Simulation summary

According to r²SCAN+rVV10, K2NaAlBi2 (Ibam) has an energy separation ΔE to the next valence band of 0.00 eV.